Calculated properties

[HSE06@PBE] BiSbTe3, sheet, -1.5% biaxial strain in its plane (remark: doubtful: the step to a band edge, which was taken from another method's bands, may not hold here): calculated band gap E_g = 1.28 eV
[SCAN] AsFMg₂ in R3̄m, at 10 GPa: calculated band gap E_g = 1.51 eV